Calculated properties

With r2SCAN+rVV10 shifted to the HSE06 gap, we obtain for FrTl$_3$Cl$_4$ in Cmmm an index of refraction along a at a wavelength of 589 nm of 2.00, an index of refraction along b at a wavelength of 589 nm of 2.01 and a c-axis refractive index at 589 nm of 2.01.